crystal & system & method & shortest bond length C-H [Å] & longest bond length C-H [Å] & bond length C-N [Å] & height above the adsorbate-free surface's top heavy atom [Å] \\
\hline
β-Si3N4(0001) surface with 6.0 NH2 and 6.0 NH groups per nm² & C atom (in a molecule with no bond to the surface; bonded to 3 H and N; one of 6 alike) of intact adsorbed SiH(NMe2)3, coverage 0.67 per nm² & r²SCAN+rVV10 & 1.09 & 1.10 & 1.45 & 2.4 \\